Simulation summary

We ran r²SCAN on BSO4F [Cc] and found that its calculated density is 2.65 g/cc, its ΔE vs. competing phases is -8 meV per atom and its cohesive energy is 4.93 eV atom⁻¹.

We ran GGA-PBE on Sc2Ti3C5 [C2/m] and found that its calculated density is 4.39 g/cc, its ΔE vs. competing phases is 133 meV per atom, its cohesive energy is 6.89 eV atom⁻¹ and its DOS(E_F) is 0.38 per eV per atom.

We ran r2SCAN+rVV10 on Mn4CrS5 [C2221] and found that its calculated density is 3.46 g/cc, its ΔE vs. competing phases is 78 meV per atom and its cohesive energy is 4.29 eV atom⁻¹.

When NaAcTcO4 [Aem2] is calculated with r²SCAN, the calculated density is 7.03 g/cc, the ΔE vs. competing phases is 42 meV per atom and the cohesive energy is 5.62 eV atom⁻¹.

We ran r²SCAN on RbTl2F7 [I4/mmm] and found that its calculated density is 6.93 g/cc, its ΔE vs. competing phases is 62 meV per atom and its cohesive energy is 3.27 eV atom⁻¹.

We ran r²SCAN on sodium aluminate (NaAlO2) [I-42d] and found that its calculated density is 2.81 g/cc, its ΔE vs. competing phases is 12 meV per atom and its cohesive energy is 5.39 eV atom⁻¹. In experiments on NaAlO2 (Pna21), the density is 2.69 g/cm³.

We ran r²SCAN on MgMnNi4 [F-43m] and found that its calculated density is 7.01 g/cc, its cohesive energy is 4.08 eV atom⁻¹ and its DOS(E_F) is 0.733 per eV per atom.

When MoTcF7 [Cmmm] is calculated with r2SCAN+U, the calculated density is 4.25 g/cc and the ΔE vs. competing phases is 45 meV per atom.

When Ca5Ag3 [I4/mcm] is calculated with r²SCAN, the calculated density is 3.68 g/cc, the ΔE vs. competing phases is -5 meV per atom, the cohesive energy is 2.64 eV atom⁻¹ and the DOS(E_F) is 0.64 per eV per atom.

We ran r²SCAN on AgMnF3 [R3] and found that its calculated density is 5.35 g/cc, its ΔE vs. competing phases is 105 meV per atom and its cohesive energy is 3.92 eV atom⁻¹.

We ran r²SCAN on Hf3Ni3GaSi2 [P-62m] and found that its calculated density is 10.50 g/cc, its ΔE vs. competing phases is 58 meV per atom, its cohesive energy is 5.80 eV atom⁻¹ and its DOS(E_F) is 0.39 per eV per atom.

We ran GGA-PBEsol on Fe4AlSi3 [R3] and found that its calculated density is 6.35 g/cc and its DOS(E_F) is 0.89 per eV per atom.

When NaLi3Au2Bi2 [Pm] is calculated with GGA-PBE, the calculated density is 7.70 g/cc, the ΔE vs. competing phases is 44 meV per atom, the cohesive energy is 2.53 eV atom⁻¹ and the DOS(E_F) is 0.07 per eV per atom.

We ran r²SCAN on LiZn4N3 [Cm] and found that its calculated density is 5.87 g/cc, its cohesive energy is 2.86 eV atom⁻¹ and its DOS(E_F) is 0.002 per eV per atom.

When NbVO3(OH) [P1] is calculated with r2SCAN+rVV10, the calculated density is 4.99 g/cc, the ΔE vs. competing phases is 49 meV per atom and the cohesive energy is 6.04 eV atom⁻¹.

When Rb2TlGaTe4 [I-42m] is calculated with r²SCAN, the calculated density is 5.42 g/cc, the ΔE vs. competing phases is 16 meV per atom and the cohesive energy is 2.70 eV atom⁻¹.

When rubidium bromate (RbBrO3) [R3m] is calculated with r²SCAN, the calculated density is 3.94 g/cc, the ΔE vs. competing phases is 134 meV per atom and the cohesive energy is 2.80 eV atom⁻¹.

We ran GGA-PBE on magnesium silicide (Mg2Si) [P-62m] and found that its calculated density is 2.15 g/cc, its ΔE vs. competing phases is 57 meV per atom, its cohesive energy is 2.62 eV atom⁻¹ and its DOS(E_F) is 0.23 per eV per atom. As measured, Mg2Si (fluorite, Fm-3m) has a density of 1.94 g/cm³ (293 K).

We ran r2SCAN+rVV10 on Hg3CrO6 [P-1] (nonmagnetic calculation) and found that its calculated density is 8.55 g/cc and its cohesive energy is 3.33 eV atom⁻¹.

When NaBeSb [P63/mmc] is calculated with r2SCAN+rVV10, the calculated density is 3.74 g/cc, the ΔE vs. competing phases is 5 meV per atom and the cohesive energy is 2.89 eV atom⁻¹. As measured, it has a density of 3.71 g/cm³ (Ni2In type, directly measured density).

We ran r²SCAN on double perovskite Sr2LuSbO6 [P2_1/c] and found that its calculated density is 6.87 g/cc, its ΔE vs. competing phases is -97 meV per atom and its cohesive energy is 5.70 eV atom⁻¹. Experiment gives Sr2LuSbO6 (cubic, Fm-3m) a density of 6.9 g/cm³.

We ran r2SCAN+rVV10 on K2P3 [Fddd] and found that its calculated density is 2.03 g/cc, its ΔE vs. competing phases is -33 meV per atom and its cohesive energy is 3.06 eV atom⁻¹.

When MgAg2Sn [Pmmn] is calculated with GGA-PBE, the calculated density is 7.46 g/cc, the cohesive energy is 2.56 eV atom⁻¹ and the DOS(E_F) is 0.22 per eV per atom.

When Rh3TlPbTe2 [R-3m] is calculated with r²SCAN, the calculated density is 10.65 g/cc, the cohesive energy is 3.88 eV atom⁻¹ and the DOS(E_F) is 0.24 per eV per atom.

We ran rev-vdW-DF2 on Pd3S4Cl2 [C2/m] and found that its calculated density is 4.72 g/cc.

When NiIrPS3 [Pmn21] is calculated with r2SCAN+rVV10, the calculated density is 6.74 g/cc and the cohesive energy is 4.84 eV atom⁻¹.

We ran GGA-PBE on Li3(SO4)Br [P6_3mc] and found that its calculated density is 2.62 g/cc, its ΔE vs. competing phases is 31 meV per atom and its cohesive energy is 4.22 eV atom⁻¹.

When Cs2RbMnO4 [P2_1/m] is calculated with r2SCAN+U, the calculated density is 4.36 g/cc.

We ran r²SCAN on NaCaIrH6 [F-43m] and found that its calculated density is 4.70 g/cc, its ΔE vs. competing phases is -59 meV per atom and its cohesive energy is 3.35 eV atom⁻¹.

We ran r²SCAN on SrLaZnTaO6 [F-43m] and found that its calculated density is 7.40 g/cc, its ΔE vs. competing phases is 76 meV per atom and its cohesive energy is 6.25 eV atom⁻¹.

We ran r²SCAN on cubic fluoroperovskite sodium trifluoroberyllate and found that its calculated density is 3.41 g/cc and its cohesive energy is 4.66 eV atom⁻¹.

We ran r2SCAN+rVV10 on CuMg2GaS4 [I-4] and found that its calculated density is 3.16 g/cc, its ΔE vs. competing phases is 50 meV per atom and its cohesive energy is 4.04 eV atom⁻¹.